First-principles data

PBE gives CuNiO$_{2}$ (P2/m) (in the unit cell of MnNiO$_{2}$) a net magnetization of 0.00 μ_B/atom. PBEsol predicts that Ni$_{5}$CoSn$_{2}$ (Amm2) (5 GPa) has a net magnetization of 0.10 μ_B/atom. PBEsol gives WVO$_{4}$ (Cmmm) (-3% [100] uniaxial strain) a net magnetization of 0.00 μ_B/atom. LDA gives Li3Co2NiO6 (C2/m) (-0.8% biaxial strain in the (001) plane) a net magnetization of 0.08 μ_B/atom.